Calculated properties

PBEsol gives Mg at the Σ13 (510)[001] symmetric tilt grain boundary in fcc Cu (one solute atom per 0.98 nm²) (remark: the same calculation in r2SCAN missed its lab check) a segregation energy from a substitutional site in bulk Cu (negative if bound) (most stable site) of -1.07 eV.